- clean Co(0001), F atom (bonded to Hf; one of 2 alike) of intact adsorbed HfF4, coverage = 1.19/nm2: r2SCAN+rVV10 bond distance R(F–Hf) 1.88 angstrom, perpendicular height above the outermost heavy atom of the adsorbate-free substrate 3.6 angstrom
- α-Al$_2$O$_3$, gallium atom occupying an aluminum lattice site complexed with an yttrium atom occupying an aluminum lattice site, charge state -2: r²SCAN (remark: such values missed their lab check, which had only other elements) Al 2p binding-energy shift from the defect-free crystal in the initial-state approximation (average of 3 atoms 2.9 Å from the defect center) -0.95 eV, Al 2p binding-energy shift from the defect-free crystal in the initial-state approximation (average of 3 atoms 3.1 Å from the defect center) -1.13 eV
- intermediate in the gas-phase formation of NiClI and AlClI$_2$ from NiCl$_2$ and AlI$_3$ via ligand exchange, total spin 1, having the pre-existing bonds as well as the new ones: ωB97X-V length of the Ni–Cl bond that is cleaved in the reaction 2.41 angstrom, MBO(Ni–Cl) for the bond broken during the reaction 0.46, length of the Al–I bond that is cleaved in the reaction 2.57 angstrom, MBO(Al–I) for the bond broken during the reaction 0.83, r(Ni–I) for the bond made in the reaction 2.71 angstrom, nickel-iodine bond order from Mayer analysis for the bond that the reaction forms 0.55
- decomposition of Al(Me-amd)(C$_2$H$_5$)* to Al(C$_2$H$_5$)* + Me-amd* on the Al-terminated (10$\bar{1}$1) face of Ni$_2$Al$_3$, Me-amd: N,N'-dimethylacetamidinate: RPBE//rev-vdW-DF2 (remark: this method puts whole depositions too far uphill) energy change of the surface reaction, each species adsorbed on its own -0.53 eV
- MoSi2 (I4/mmm), Cl migration by the interstitial mechanism, on the way Cl takes a site of Si and pushes that atom out, in the slowest direction, along [001]: PBEsol + harmonic transition-state theory on rescaled r2SCAN geometries and vibrations (remark: not checked against measurements; one saddle of the network is mostly a move of host atoms, with an assumed prefactor; most of the impurity would be trapped at vacancies, so a measured diffusivity would be lower) log₁₀[D(100 °C)/(m² s⁻¹)] -28.6, log₁₀[D(400 °C)/(m² s⁻¹)] -18.0, log₁₀[D(800 °C)/(m² s⁻¹)] -13.2, activation energy for diffusion from the Arrhenius slope at 400 °C 1.76 eV, log10 D$_0$ (D$_0$ in m²/s, T = 400 °C) -4.8
- OH⁻-induced Si–Si cleavage of SiF$_3$-SiH$_2$F in water (cluster model for Si), 3 additional explicit water molecules, 1 M etchant, associative mechanism: PBE0-D3(BJ)/SMD//B3LYP-D4 (remark: this method missed its lab check) free energy of intermediate 1 (adduct) at 25 °C with respect to the separated reactants -80.8 kJ mol⁻¹, G$_{rel}$ of the second TS (Si–Si bond rupture, 25 °C, zero at the isolated reactants) -1.8 kJ mol⁻¹, relative Gibbs energy ΔG of INT2 (bond cleaved, incoming group bound to the central atom, 25 °C, separated reactants as zero) -19.4 kJ mol⁻¹, ΔG‡ of TS3 (step with 2 H transfers) with respect to the separated reactants at 25 °C -17.7 kJ mol⁻¹, ΔG$_{PC}$ relative to isolated reactants (T = 25 °C) -177.1 kJ mol⁻¹
- 2-atom Zn cluster on TiN(111) terminated by a complete NH layer at the positions of the next N layer, minimum-energy configuration found, non-reacted with the surface: r2SCAN+rVV10 (remark: this method missed its lab check; an idealized termination) average adatom–adatom binding energy per atom of the cluster, isolated-adatom reference (positive = attractive) 0.06 eV, energy required to detach a single atom from the cluster onto the bare surface as an isolated adatom 0.13 eV, energy per atom relative to the bulk metal 1.41 eV, E$_b$/n relative to isolated gas-phase atoms (positive = bound) 0.27 eV
- wurtzite AlN (P63mc), Ti on Al's site next to Y on Al's site, charge 0, spin 1/2, about Cs symmetry, nucleus: Ti with 4 N at 1.96 to 2.05 Å, part of the defect and with the most spin: DD-PBE0 on HSE06 geometries (remark: transition-metal guests' couplings missed their lab check; the orbital term is left out, and may be large) dipolar hyperfine constant T for ⁴⁷Ti (A∥ = a$_{iso}$ + 2T) 13.0 MHz